Simulation summary

HgMg5S4Se2 (Cm) by PW91 -> mean electron mass 0.22 m_e
cubic BaTiO3 (Pm-3m, #221) by PBEsol -> mean electron mass 0.57 m_e; vs observed: BaTiO3 (phase not stated): electron mass 10 m_e (smallest effective mass, slightly oxygen-deficient)